DFT results

We ran GW (G₀W₀@r2SCAN) on hexagonal ZnWN2 (No. 194) and found that its theoretical minimum direct energy gap is 2.25 eV, its quasiparticle weight at the valence band maximum is 0.78, its QP weight at the CBM is 0.80, its theoretical band-gap energy (incl. SOC) is 0.82 eV and its theoretical minimum direct band gap with spin-orbit coupling is 2.22 eV. We ran r2SCAN+U on monoclinic K3FeO3 (No. 12) and found that its G is 18.6 GPa, its Young modulus is 48.8 GPa, its ν is 0.31, its crystallographic density D_x is 2.94 g/cc, its incompressibility K is 42.1 GPa and its universal anisotropic index is 1.2. We ran DFT (r2SCAN) on SrZnSn(PO4)2 (P-1) and found that its m_e* (DOS) is 5.6 m_e, its 300 K effective density of conduction-band states N_C is 3.3e+20 cm^-3, its energy separation between the two lowest conduction bands is 0.40 eV, its effective mass (holes) is 3.7 m_e, its valence-band density-of-states effective mass is 7.2 m_e and its effective density of states in the valence band at 300 K is 4.8e+20 cm^-3. When monoclinic Pd8Zn2In (No. 12) is calculated with DFT (r2SCAN), the DOS at the Fermi level is 0.34 per eV per atom. We ran DFT (r2SCAN) on monoclinic Rb2Na2BaF7 (No. 12) and found that its m_e* (DOS) is 18 m_e, its 300 K effective density of conduction-band states N_C is 1.9e+21 cm^-3, its effective mass (holes) is 7.7 m_e, its valence-band density-of-states effective mass is 18 m_e, its effective density of states in the valence band at 300 K is 2e+21 cm^-3 and its valence-band separation E_v1 − E_v2 within the VBM spin channel is 0.00 eV. We ran r2SCAN+rVV10 on monoclinic SrSbAs (No. 11) and found that its ε_2 at 3 eV excluding the intraband (Drude) term is 7.8 and its ε_2 at 5 eV excluding the intraband (Drude) term is 8.8. When Fe2CrSe4 (P-1) is calculated with DFT (r2SCAN), the elastic stiffness constant C44 is 37.2 GPa, the elastic stiffness constant C55 is 24.9 GPa, the elastic stiffness constant C66 is 32.7 GPa, the elastic stiffness constant C14 is 5.3 GPa, the elastic stiffness constant C15 is 16.3 GPa and the elastic stiffness constant C16 is -4.8 GPa. When orthorhombic Th2O(PO4)2 (No. 64) is calculated with DFT (r2SCAN), the bulk modulus B is 132 GPa. We ran DFT (r2SCAN) on orthorhombic Ta2C (No. 62) and found that its elastic stiffness constant C11 is 504 GPa, its elastic stiffness constant C12 is 147 GPa, its elastic stiffness constant C13 is 169 GPa, its elastic stiffness constant C22 is 525 GPa, its elastic stiffness constant C23 is 147 GPa and its elastic stiffness constant C33 is 513 GPa. We ran DFT (r2SCAN) on Y2SiSe (I41/amd) and found that its average QTAIM charge of Y is 1.75 e, its average QTAIM charge of Si is -2.02 e and its average QTAIM charge of Se is -1.49 e. When hexagonal SrLa2Au6 (No. 191) is calculated with DFT (r2SCAN), the total DOS at the Fermi energy calculated with SOC is 0.61 per eV per atom. We ran DFT (r2SCAN) on orthorhombic Sr2MnRh2 (No. 71) and found that its plasma frequency is 3.18 eV, its RMS Fermi velocity is 4.56 ×10⁵ m/s, its bulk resistivity × electron mean free path is 23.7 ×10⁻¹⁶ Ω m², its smallest principal plasma frequency is 2.65 eV, its maximum plasma energy ħω_p is 3.49 eV and its best-axis ρλ is 18.7 ×10⁻¹⁶ Ω m². We ran r2SCAN+rVV10 on monoclinic C4H4N2O3 (No. 14) and found that its formation energy from the elements is -0.60 eV atom⁻¹. When Hf6TiIn (P4/mmm) is calculated with DFT (r2SCAN), the volume per atom is 21.4 A^3/atom. We ran DFT (r2SCAN) on the 99Ru Mössbauer effect in tetragonal Cr3RuRh4 (No. 139) and found that its Ru IS vs. Ru metal is 0.02 mm/s, its quadrupolar coupling constant at the Ru nucleus is -0.11 mm/s, its main component V_zz of the EFG tensor at Ru is -1.41 ×10²¹ V/m² and its EFG asymmetry parameter η at the Ru site is 0.00. We ran DFT (r2SCAN) on trigonal CsNa(NH2)2 (No. 154) and found that its formation energy from the elements is -0.42 eV atom⁻¹.